Crystal	System	Method	Remark	Axial ⁹¹Zr hyperfine coupling b (A∥ = a + 2b) [MHz]
m-ZrO2	Be_Zr, charge -1, spin 1/2, about C1 symmetry, nucleus: Zr with 7 O at 2.05 to 2.21 Å, 2.2 Å from the atom with the most spin	HSE06 hybrid DFT	this charge is never the stable one; the isotropic part lacks core polarization	-0.83
A-La2O3	Zr_La–Vac_O, charge +2, spin 1/2, on the O site with 4 La at a mean 2.39 Å, about C3v symmetry, nucleus: Zr with 6 O at 2.14 to 2.18 Å, part of the defect, 4.04 Å from the atom with the most spin	HSE06 hybrid DFT	hardly checked against measurements for such a metal; the isotropic part lacks core polarization	-1.52